Calculated properties

Crystal & Space group & Functional & Remark & e14 component of the piezoelectric stress tensor [C/m2] & e15 component of the piezoelectric stress tensor [C/m2] & e31 component of the piezoelectric stress tensor [C/m2] & e36 component of the piezoelectric stress tensor [C/m2] \\
\hline
defect chalcopyrite ZnGa2Se4 & I-4 & r²SCAN & signs depend on the cell's orientation & 0.05 & 0.02 & 0.01 & 0.08 \\